Calculated properties

formula	space group	method	remark	result
potassium thallium copper chloride KTl2CuCl5	Ibam	HSE06	-	computed min. direct gap 1.10 eV; computed Eg^SOC 1.07 eV
Na3InPu3Se8	R-3m	r2SCAN+rVV10	-	Se 4p electron count per atom (filled states) 4.6; centre of gravity of the occupied Se 4p states with respect to the Fermi energy -2.44 eV
perovskite-type HoRh3B	-	r2SCAN	-	formation energy from the elements -0.88 eV atom⁻¹
barium tin vanadium fluoride BaSnVF6	P1	r2SCAN+U	-	electron DOS effective mass 1.2 mₑ; effective DOS Nc (T = 300 K) 3.5e+19 cm⁻³; energy of the next same-spin conduction band above the lowest conduction band 0.87 eV; spin splitting between the conduction band edges 0.02 eV; hole DOS effective mass 29 mₑ; effective density of states at the valence band edge at room temperature 4e+21 cm⁻³
potassium actinium neptunium telluride K3AcNp2Te6	C2/m	r2SCAN+rVV10	-	shortest Np–Te bond length 3.19 Å; shortest Ac–Te bond length 3.31 Å; shortest K–Te bond length 3.45 Å
lithium manganese titanium fluoride LiMnTiF6	P321	r2SCAN+U	-	formation energy from the elements -3.35 eV atom⁻¹
UCl3·6H2O	P2/c	r2SCAN+rVV10	-	energy above the convex hull 3 meV/atom; cohesive energy 3.82 eV atom⁻¹; mass density 3.00 g/cc; ΔHf (incl. SOC) -1.314 eV atom⁻¹
praseodymium cobalt platinum oxide Pr2CoPtO6	P2_1/c	HSE06	4f levels left out	computed min. direct gap 3.42 eV; computed Eg^SOC 3.25 eV